crystal & case & functional & remark & solution energy relative to a free La atom [eV] \\
\hline
interstitial La atom in organosilicate glass (SiCOH) with one methyl per three Si atoms & total charge +1, E$_F$ halfway between the band edges, sample mean over cells with the metal at each cell's lowest-energy site & HSE06 on r²SCAN geometries & not checked against measurements; the glass is a bond-switching model & -5.29 \\